Computed values

IrCoGeSi in P21, +3% biaxial strain in the (001) plane; DFT-PBE; E_strain: 15.44 meV/atom; mean in-plane normal stress in the tension-positive convention: 5.496 GPa
cubic perovskite SrTiO3, +2% uniaxial strain along [110]; DFT (LDA); E_strain: 4.418 meV/atom; uniaxial stress σ (positive in tension): 6.135 GPa
Ag2MnSnS4 in I-42m, -2% biaxial strain in the (001) plane; MACE-MPA-0 (machine-learned potential); E_strain: 2.507 meV/atom; mean in-plane normal stress in the tension-positive convention: -0.855 GPa
ScGa3Al2N6 in Cm, -0.75% uniaxial strain along [100]; DFT-PBE; E_strain: 0.495 meV/atom; uniaxial stress σ (positive in tension): -1.683 GPa
Ga2BP3 in Imm2, +3% biaxial strain in the (001) plane; MACE-MPA-0 (machine-learned potential); E_strain: 11.36 meV/atom; mean in-plane normal stress in the tension-positive convention: 3.377 GPa
CuIn3As2Se2 in P-4m2, -1.5% uniaxial strain along [110]; PET-MAD-S 1.6 (machine-learned potential); E_strain: 0.818 meV/atom; uniaxial stress σ (positive in tension): -0.624 GPa
bcc Fe in Im-3m, +0.75% uniaxial strain along [110]; DFT-PBEsol (remark: doubtful); E_strain: 0.347 meV/atom
beta-Ca3Al2N4, -2% uniaxial strain along [001]; PET-OMat-S (machine-learned potential); E_strain: 2.486 meV/atom; uniaxial stress σ (positive in tension): -2.947 GPa
SnGeSe2 in R-3m, +1% biaxial strain in the (0001) plane, other dimensions held; PBEsol+SOC; E_strain: 1.980 meV/atom; mean in-plane normal stress in the tension-positive convention: 1.304 GPa
CdZnSeS in Pmm2, -1% biaxial strain in the (001) plane; DFT-PBE; E_strain: 1.106 meV/atom; mean in-plane normal stress in the tension-positive convention: -0.615 GPa
MgZn3O4 in Amm2, +2% uniaxial strain along [100], other dimensions held; rigid-ion Morse (force field); E_strain: 3.326 meV/atom; uniaxial stress σ (positive in tension): 4.277 GPa
CrVO4-type PVO4 in Cmcm, -2.4% uniaxial strain along [100]; PET-OMat-S (machine-learned potential) (remark: not the ground state); E_strain: 4.405 meV/atom; uniaxial stress σ (positive in tension): -5.181 GPa
MgBi2TiO6 in R-3, -3% biaxial strain in the (0001) plane; DFT-PBEsol; E_strain: 20.79 meV/atom; mean in-plane normal stress in the tension-positive convention: -9.154 GPa
HfTaSi4 in F222, +3.6% shear strain between [100] and [010]; PET-OMat-S (machine-learned potential); E_strain: 6.393 meV/atom; shear component of the stress tensor: 3.685 GPa
Mn2CoNi in Pmmm, +2% biaxial strain in the (001) plane; MEAM (force field); E_strain: 7.551 meV/atom; mean in-plane normal stress in the tension-positive convention: 5.167 GPa
Ba2CaWO6 in I4/m, -1.2% biaxial strain in the (110) plane; DFT-PBE; E_strain: 3.547 meV/atom; mean in-plane normal stress in the tension-positive convention: -3.211 GPa
N-phase NaNbO3, +0.75% uniaxial strain along [0001]; DFT-PBE; E_strain: 0.260 meV/atom; uniaxial stress σ (positive in tension): 1.096 GPa
pseudocubic CdIn2Se4, -1.2% uniaxial strain along [100]; DFT-PBEsol; E_strain: 0.320 meV/atom; uniaxial stress σ (positive in tension): -0.284 GPa
GeSi3 in P-4m2, -3% biaxial strain in the (100) plane; DFT-r2SCAN; E_strain: 25.58 meV/atom; mean in-plane normal stress in the tension-positive convention: -6.735 GPa
β-FeP4 in C2/c, -4.5% biaxial strain in the (001) plane, other dimensions held; PET-OMat-S (machine-learned potential); E_strain: 77.04 meV/atom; mean in-plane normal stress in the tension-positive convention: -21.44 GPa
Ta2NbW3 in Cmmm, -1% biaxial strain in the (001) plane; PET-OMAD-S (machine-learned potential); E_strain: 2.997 meV/atom; mean in-plane normal stress in the tension-positive convention: -2.929 GPa
YSc2N3 in Cmcm, -2.25% uniaxial strain along [010], other dimensions held; PET-OMat-S (machine-learned potential); E_strain: 5.036 meV/atom; uniaxial stress σ (positive in tension): -4.834 GPa
Zr4WC5 in R-3m, -3% uniaxial strain along [0001]; MACE-MPA-0 (machine-learned potential); E_strain: 16.27 meV/atom; uniaxial stress σ (positive in tension): -13.53 GPa
WS2 in P63/mmc, +4.5% biaxial strain in the (0001) plane; PBE+D3(BJ); E_strain: 60.40 meV/atom; mean in-plane normal stress in the tension-positive convention: 11.59 GPa
CdZnSeTe in R3m, +1.6% biaxial strain in the (0001) plane, other dimensions held; PET-MAD-S 1.6 (machine-learned potential); E_strain: 4.817 meV/atom; mean in-plane normal stress in the tension-positive convention: 1.624 GPa
Ge5Si in Imm2, -1% uniaxial strain along [100]; PET-MAD-S 1.6 (machine-learned potential); E_strain: 0.773 meV/atom; uniaxial stress σ (positive in tension): -1.102 GPa
ZrSi5N8 in Pm, +1.5% biaxial strain in the (010) plane; GFN1-xTB (tight binding); E_strain: 5.156 meV/atom; mean in-plane normal stress in the tension-positive convention: 4.558 GPa
Ni4GeSi3 in R3, -1.5% biaxial strain in the (0001) plane; DFT-PBEsol; E_strain: 4.434 meV/atom; mean in-plane normal stress in the tension-positive convention: -4.170 GPa
CdZnO2 in Cm, -3% biaxial strain in the (001) plane; DFT-PBE (remark: doubtful); E_strain: 10.29 meV/atom
wurtzite AlN in P63mc, -0.8% uniaxial strain along [11-20]; PET-MAD-S 1.6 (machine-learned potential); E_strain: 0.650 meV/atom; uniaxial stress σ (positive in tension): -2.609 GPa
PbSiGe2 in R3m, -3% biaxial strain in the (11-20) plane, other dimensions held; PET-OMAD-S (machine-learned potential); E_strain: 18.71 meV/atom; mean in-plane normal stress in the tension-positive convention: -4.076 GPa
Pb2HfTiO6 in I4/m, -0.8% biaxial strain in the (001) plane; DFT-PBE; E_strain: 1.477 meV/atom; mean in-plane normal stress in the tension-positive convention: -2.219 GPa